crystal; case; theory; remark; result
(101) surface of α-cristobalite SiO2 with a single-silanol density of 4.9 nm⁻²; "C atom (in C2H6In; bonded to 3 H and In; one of 2 alike) of the adsorbed product of the step O-H* + InMe3 → O-InMe2* + CH4, at a coverage of 0.61/nm²"; PBEsol ΔSCF on r2SCAN+rVV10 geometries; "its lab check passed, but had no case like this; the product may have lower forms"; binding energy E_b of the carbon 1s level with respect to the vacuum level of the surface without adsorbates (calibrated to one measured line) 289.43 eV
amorphous Al2O3 with 7.2 OH per nm²; C atom (bonded to H and 2 O) of intact adsorbed HCOOH, coverage 0.90 per nm²; PBEsol ΔSCF on r2SCAN+rVV10 geometries; "one small patch, and a learned potential made the glass; the surface is metastable, as it has a lower form; at best metastable, as a reacted form is lower; less sure, as electrons probably drifted into a level that the hole pulls down"; binding energy E_b of the carbon 1s level with respect to the vacuum level of the surface without adsorbates (calibrated to one measured line) 294.77 eV
bare Mo(110) surface; C atom (bonded to 2 O, and to 2 Mo of the surface) of intact adsorbed CO2, at a coverage of 0.89/nm²; PBEsol ΔSCF on r2SCAN+rVV10 geometries; at best metastable, as a reacted form is lower; BE(C 1s) relative to the Fermi edge with single-line experimental calibration 285.74 eV
hydroxyl-covered monoclinic HfO2(-111) with OH densities of 2.3 nm⁻² (terminal) and 2.3 nm⁻² (bridging); "C atom (in C6H16HfN2; bonded to 3 H and N; C-N 1.45 Å) of the adsorbed product of the step O-H* + O-Hf(NEtMe)3* → (O)2Hf(NEtMe)2* + HNEtMe (earlier: Hf(NEtMe)4 binds at O-H and loses NEtMe as HNEtMe), at a coverage of 0.76/nm²"; PBEsol ΔSCF on r2SCAN+rVV10 geometries; "its lab check passed, but had no case like this; the product may have lower forms"; binding energy E_b of the carbon 1s level with respect to the vacuum level of the surface without adsorbates (calibrated to one measured line) 290.56 eV
(2×2)-O_fcc/Ir(111) at θ_O = 0.25; C atom (bonded to H, O and 2 C) of intact adsorbed AlMe2(OiPr), at a coverage of 0.98/nm²; PBEsol ΔSCF on r2SCAN+rVV10 geometries; "its lab check passed, but had no case like this; at best metastable, as a reacted form is lower"; BE(C 1s) relative to the Fermi edge with single-line experimental calibration 285.26 eV
β-Si3N4(0001) with 6.0 NH2 and 6.0 NH per nm²; "C atom (in C4H12NSi; bonded to N and 3 C) of the adsorbed product of the step N-H* + SiH2(NHtBu)2 → N-SiH2(NHtBu)* + tBuNH2, coverage 0.67 per nm²"; PBEsol ΔSCF on r2SCAN+rVV10 geometries; "its lab check passed, but had no case like this; the product may have lower forms"; binding energy E_b of the carbon 1s level with respect to the vacuum level of the surface without adsorbates (calibrated to one measured line) 290.59 eV
F–Si(100)(2×1) with one Si–F bond per dimer atom; "C atom (in C2H6Ga; bonded to 3 H and Ga; one of 2 alike) of reacted GaMe3 (split into C2H6Ga (on Si) and CH3 (on Si)), at a coverage of 0.85/nm²"; HSE06 ΔSCF on r2SCAN+rVV10 geometries; "its lab check passed, but had no case like this; other products may be lower"; binding energy E_b of the carbon 1s level with respect to the vacuum level of the surface without adsorbates (calibrated to one measured line) 289.35 eV
Si0.5Ge0.5(100)-(2×1), with one H on each dimer atom; "C atom (in CH3; bonded to 3 H, and to Si of the surface) of reacted GaMe3 (split into C2H6Ga (on Ge) and CH3 (on Si)), coverage 0.82 per nm²"; HSE06 ΔSCF on r2SCAN+rVV10 geometries; "its lab check passed, but had no case like this; one random arrangement of the alloy; other products may be lower"; binding energy E_b of the carbon 1s level with respect to the vacuum level of the surface without adsorbates (calibrated to one measured line) 289.08 eV
bare Ru(0001) surface; "C atom (bonded to O and W; one of 3 alike) of intact adsorbed W(CO)6, at a coverage of 0.99/nm²"; r2SCAN ΔSCF on r2SCAN+rVV10 geometries; "its lab check passed, but had no case like this; at best metastable, as a reacted form is lower"; BE(C 1s) relative to the Fermi edge with single-line experimental calibration 285.76 eV
bare RuAl(110); "C atom (bonded to 2 C and O, and to Ru of the surface; one of 2 alike) of intact adsorbed acetylacetone (enol), coverage 1.00 per nm²"; RPBE ΔSCF on r2SCAN+rVV10 geometries; its lab check passed, but had no case like this; BE(C 1s) relative to the Fermi edge with single-line experimental calibration 285.86 eV
bare a-InGaZnO4; C atom (bonded to 2 H, C and S) of intact adsorbed EtSH, at a coverage of 0.86/nm²; r2SCAN ΔSCF on r2SCAN+rVV10 geometries; "its lab check passed, but had no case like this; one small patch, and a learned potential made the glass; at best metastable, as a reacted form is lower"; binding energy E_b of the carbon 1s level with respect to the vacuum level of the surface without adsorbates (calibrated to one measured line) 291.33 eV